Computed values

Si at the Rh(111)/bcc Ta(110) coincidence interface, one solute atom per 0.75 nm², matched at 6:5 surface cells, rotated by 19.5°, Ta strained by -0.4% and -2.4%; r2SCAN (remark: not checked against measurements; an idealized interface, with no sites tried inside the Ta); E_seg at the most favorable segregation site, relative to a substitutional site in bulk Rh (negative if bound): -0.07 eV
clean Cu(111) surface, reaction [C4H9S]* + MoCl5 → Cl* + [C4H9S]MoCl4 at a full inhibitor layer of butanethiol (bound by BuSH → C4H9S* + ½ H2; 6.1 per nm²), 1.48 nm² cell, gas at 10 Pa; transition-state theory on optB88-vdW//r2SCAN+rVV10 (remark: not checked against measurements; a higher saddle may lie on the way; an inhibitor lifts off the surface, over an unknown barrier; from a constrained structure, not a true saddle; includes a rearrangement of the surface; the adsorbed precursor is ionized, so this holds only at about one per cell; the top may be a constrained point on the way into the layer; with estimated vibrations); Arrhenius activation energy for reaction from the adsorbed state (400 °C): 2.51 eV; log10 of the rate constant from the adsorbed state in s⁻¹ at 400 °C: -6.4
InGaZnO4 in P2/m, Si on Ga's site next to a vacancy of O, Ga and Zn ordered in rows, charge +1, on the O site with 2 Ga at 1.88 to 2.15 Å and 2 Zn at 1.97 Å, atom: Si with 4 O at 1.63 to 1.66 Å, part of the defect; PBEsol ΔSCF on r2SCAN geometries (remark: such values missed their lab check; the frozen core may make Si's shifts 10 to 20% too large); Si 2p XPS chemical shift vs. Si on the Ga site (q = +1): -0.03 eV
gas-phase dissociation Mo(iPrCp)H2 → MoH2 + iPrCp; B2GP-PLYP-D3(BJ)//ωB97X-D3(BJ) (remark: not checked against measurements); energy required to break the bond at T = 0 K: 3.68 eV
4H-CSi, B in an interstitial position, 4H polytype, charge +2, C3v symmetry; PBEsol at r2SCAN's lattice; average B–C bond length over 3 bonds to the defect B: 1.665 angstrom
O_i in a-In-Ga-Zn-O (In:Ga:Zn = 1:2:1), charge 0, as a peroxide ion, with O bonded to Ga at 1.91 Å, Zn at 1.94 Å, and O bonded to Ga at 1.87 Å; r2SCAN (remark: a learned potential made the glass); distance between the two bonded oxygen atoms: 1.467 angstrom; highest harmonic LVM wavenumber of the defect in a rigid host: 907 cm-1; average Bader charge of those O atoms: -0.70 e
gas-phase reaction Al(CH3CH(CH2)CH3)I2 → Al(CH3CHCH2)I2 + CH3; optB88-vdW//PBE0-D3(BJ) (remark: not checked against measurements); reaction enthalpy at 298 K: 304.9 kJ/mol
free pair of neutral nitrogen and antimony atoms, lowest electronic state found, the interaction energy over the bare nuclei's repulsion; scalar-relativistic r2SCAN (remark: not checked against measurements); screening function at r = 1.6 Å: -0.000593; screening function at r = 1.8 Å: -0.00115
gaseous SnCl4(SMe2), name: tetrachloro(dimethyl sulfide)tin; ωB97M-V//ωB97X-D3(BJ); ΔE for relaxation of the cation from the neutral geometry to a weakly bound fragment complex: -1.31 eV; E(anion//anion) − E(anion//neutral): -1.18 eV
a-ZrO₂-coated a-Al₂O₃, mean line of the regular O atoms inside the amorphous ZrO2 in a stack; PBEsol on HSE06 geometries (remark: one small model of the interface); spread (standard deviation) of initial-state 1s core-level shifts among oxygen atoms: 0.19 eV
clean W(110) surface, tricarbonyl(cycloheptatriene)molybdenum adsorbed on a full inhibitor layer of acetic acid (bound by AcOH → C2H3O2* + ½ H2; 7.4 per nm²), 1.48 nm² cell; transition-state theory on optB88-vdW//r2SCAN+rVV10 (remark: not checked against measurements; with estimated vibrations); activation energy of non-dissociative desorption at 250 °C (Arrhenius): 0.66 eV; log10 of the molecular desorption rate constant in s⁻¹ at 150 °C: 10.0; log10 of the molecular desorption rate constant in s⁻¹ at 250 °C: 11.6; log10 of the molecular desorption rate constant in s⁻¹ at 350 °C: 12.6
gas-phase electron-impact dissociative ionization e + SiF₂(SH) → SiF₂⁺ + SH + 2e; r2SCAN-D4//ωB97X-D3(BJ) (remark: not checked against measurements); Eth (thermochemical, 0 K): 12.52 eV